| compound | system | method | remark | result |
|---|---|---|---|---|
| oxygen vacancy in amorphous In–Ga–Zn–O (In:Ga:Zn = 3:1:1) | O site with 3 In + 1 Ga neighbours, averaged over 3 sites | DFT-HSE06 | a learned potential made the glass; probably too shallow; leaves out levels buried in the valence band; some of its traps are shallow in r2SCAN, and may ionise in a larger cell | occupied KS defect level relative to the CBM, charge state 0 -1.18 eV |
| substitutional H on an O site (H_O) in low-density amorphous InGaZnO$_4$ (5.24 g/cm³) | site-averaged | HISS | a learned potential made the glass; not checked against measurements; leaves out levels buried in the valence band, so may be too shallow; some of its traps are shallow in r2SCAN, and may ionise in a larger cell | occupied KS defect level relative to the CBM, charge state -1 -1.49 eV |
| O-site vacancy in 5:1 Ga:Zn amorphous oxide (cation atomic ratio) | O site with 2 Ga + 1 Zn neighbours, averaged over 7 sites | DFT-HSE06 | a learned potential made the glass; probably too shallow; leaves out levels buried in the valence band | occupied KS defect level relative to the CBM, charge state 0 -2.54 eV |
| an O vacancy in amorphous In-Ga oxide (In:Ga = 1:2) | mean over 6 sites with 3 Ga around the O site | DFT-HSE06 | a learned potential made the glass; probably too shallow; leaves out levels buried in the valence band; some of its traps are shallow in r2SCAN, and may ionise in a larger cell | occupied KS defect level relative to the CBM, charge state 0 -1.88 eV |
| interstitial H in amorphous In-Ga-Zn oxide (In:Ga:Zn = 5:1:6) | mean over sites | HSE06 (relaxed in HSE06) | a learned potential made the glass; not checked against measurements; leaves out levels buried in the valence band, so may be too shallow; some of its traps are shallow in r2SCAN, and may ionise in a larger cell | filled Kohn-Sham defect level relative to the conduction band minimum (charge -1, as a hydroxyl beside two trapped electrons) -0.81 eV |
| substitutional hydrogen on an oxygen site, H_O, in amorphous indium gallium zinc oxide (In:Ga:Zn = 2:1:2) | site-averaged | HISS | a learned potential made the glass; not checked against measurements; leaves out levels buried in the valence band, so may be too shallow; some of its traps are shallow in r2SCAN, and may ionise in a larger cell | occupied KS defect level relative to the CBM, charge state -1 -1.29 eV |
| hydrogen interstitial defect in amorphous In-Ga-Zn oxide of metal composition In:Ga:Zn = 1:2:1 | site-averaged | HISS | a learned potential made the glass; not checked against measurements; leaves out levels buried in the valence band, so may be too shallow; some of its traps are shallow in r2SCAN, and may ionise in a larger cell | filled Kohn-Sham defect level relative to the conduction band minimum (charge -1, as a hydroxyl beside two trapped electrons) -1.66 eV |
| O-site vacancy in 1:2 Ga:Zn amorphous oxide (cation atomic ratio) | site-averaged | DFT-HSE06 | a learned potential made the glass; probably too shallow; leaves out levels buried in the valence band, so may be too shallow | occupied KS defect level relative to the CBM, charge state 0 -1.85 eV |
| V_O filled by one H in amorphous In-Ga-O, In:Ga = 1:1 | site-averaged (3 sites) with 2 In + 1 Ga in the surrounding shell | DFT-HSE06 | a learned potential made the glass; not checked against measurements; leaves out levels buried in the valence band; some of its traps are shallow in r2SCAN, and may ionise in a larger cell | occupied KS defect level relative to the CBM, charge state -1 -0.83 eV |
| substitutional hydrogen on an oxygen site, H_O, in amorphous indium gallium zinc oxide (In:Ga:Zn = 2:3:1) | site-averaged | DFT-HSE06 | a learned potential made the glass; not checked against measurements; leaves out levels buried in the valence band, so may be too shallow; some of its traps are shallow in r2SCAN, and may ionise in a larger cell | occupied KS defect level relative to the CBM, charge state -1 -1.09 eV |
| an O vacancy in amorphous In-Ga oxide (In:Ga = 2:1) | mean over 5 sites with 4 In around the O site | DFT-HSE06 | a learned potential made the glass; probably too shallow; leaves out levels buried in the valence band; some of its traps are shallow in r2SCAN, and may ionise in a larger cell | occupied KS defect level relative to the CBM, charge state 0 -0.91 eV |
| O-site vacancy in 1:5 Ga:Zn amorphous oxide (cation atomic ratio) | O site with 1 Ga + 3 Zn neighbours, averaged over 7 sites | DFT-HSE06 | a learned potential made the glass; probably too shallow; leaves out levels buried in the valence band | occupied KS defect level relative to the CBM, charge state 0 -1.56 eV |